At the evGW0 from r2SCAN level, Al5As3Se3 in Pmm2, no. 25 shows a lowest direct quasiparticle bandgap at the evGW₀ level of 2.74 eV. According to evGW0 from r2SCAN, Ge2Te3 in C2/m, no. 12 has a lowest direct quasiparticle bandgap at the evGW₀ level of 2.02 eV.